Computed values

monoclinic HfO2 (P21/c), interstitial Ru, net spin 1 μB at charge -1 and 0 μB at charge -2 by r²SCAN (remark: one charge is never the lowest (negative U); the host also self-traps holes; such barriers missed their lab check, and real ones can be far lower) → Marcus barrier for hole capture in charge state -2 2.37 eV